Task: estimate the EAM (force field) result for Co3Ag2Cu2 [I4mm].
Answer: VRH shear modulus G 42.03 GPa, Hill Young's modulus EH 114.1 GPa, stiffness matrix element C11 197.9 GPa, stiffness matrix element C12 77.98 GPa, stiffness matrix element C13 121.5 GPa and stiffness matrix element C33 158.2 GPa